Computed values

Within r²SCAN+rVV10, a top Al atom (originally bonded to 5 F) carrying 3 NMe2 (the surface has 3 F fewer) on α-AlF3 (11-20) (A = 1.39 nm² per surface cell) (remark: a state may be metastable) is found to have an Al Bader charge of 2.54 e, a total Bader charge on the ligands of -2.36 e, an outward relaxation of the Al atom of 0.93 Å, a d_min(Al–surface) of 1.88 Å and a number of remaining Al–surface bonds of 2.